Simulation summary

crystal  symmetry  case  functional  calculated band gap [eV]
ZnSn2C3N6  C2/m, No. 12  at p = 16 GPa  HISS+SOC  0.78